Task: estimate the r2SCAN meta-GGA result for CaMgAl in Amm2.
Answer: mean Bader basin volume (Ca) 16.2 Å³, mean Bader basin volume (Mg) 15.2 Å³ and mean Bader basin volume (Al) 40.7 Å³

Q: What does r2SCAN meta-GGA give for CaLa₃S₄ in Cmmm?
A: The states at the Fermi level per eV per atom of its element (Ca 3d) is 0.20, the states at the Fermi level per eV per atom of its element (La 5d) is 0.80, the states at the Fermi level per eV per atom of its element (La 4f) is 0.17 and the states at the Fermi level per eV per atom of its element (S 3p) is 0.058.